Simulation summary

compound  space group  system  theory  remark  result
Cu3Al  P21/m  neutral Cu vacancy defect (next to 1 Al and 11 Cu), 32-atom supercell  PBEsol  -  density of states within about 0.4 eV of the Fermi level 0.287 states/eV per atom
MoMnCo2P2  Pmn21  -  PBE  -  density of states within about 0.4 eV of the Fermi level 0.764 states/eV per atom; spin polarisation near the Fermi level 5.40 %; largest spin moment on one atom 2.736 μB
Sn4Si4C5Ge3  Pm  C-site P (next to 3 Si), P doping level: 20%  LAK  -  density of states within about 0.4 eV of the Fermi level 0.204 states/eV per atom
PtNiSi2  Pm  -  RPBE  -  density of states within about 0.4 eV of the Fermi level 0.323 states/eV per atom
Zr6AlSn  Pm-3  neutral antisite Zr on the Sn sublattice, 32-atom supercell  PBEsol  -  density of states within about 0.4 eV of the Fermi level 1.136 states/eV per atom
Ag3PtAu2  C2  -  optB88-vdW  -  density of states within about 0.4 eV of the Fermi level 0.312 states/eV per atom
V2TaNbO8  C222  -  SCAN  -  density of states within about 0.4 eV of the Fermi level 0.240 states/eV per atom; spin polarisation near the Fermi level 90.65 %; largest spin moment on one atom 1.839 μB
Ti2OSSe  P-6m2  -  rev-vdW-DF2  -  density of states within about 0.4 eV of the Fermi level 0.661 states/eV per atom
Sc3Ta3Al2N2  Amm2  -  RPBE  -  density of states within about 0.4 eV of the Fermi level 0.550 states/eV per atom
Hf2ZrTiN4  R3m  neutral antisite Ti on the Hf sublattice (site 2 of 2), 32-atom supercell  PBEsol  -  density of states within about 0.4 eV of the Fermi level 0.347 states/eV per atom
Ti3W3Al2C4  P-3m1  -  r2SCAN  -  density of states within about 0.4 eV of the Fermi level 0.393 states/eV per atom
Bi13O20  I23  -  MS2  doubtful: the average over energy may be far from the value at the Fermi level itself, and can even change the other way  density of states within about 0.4 eV of the Fermi level 0.085 states/eV per atom